Calculated properties

crystal & space group & system & functional & work function Φ [eV] \\
\hline
Sc2CuSi2 & P4/mbm & (201)-oriented surface & DFT-r2SCAN & 4.12 \\
Cu5Ge & C2/m & (001) surface & DFT-r2SCAN & 4.70 \\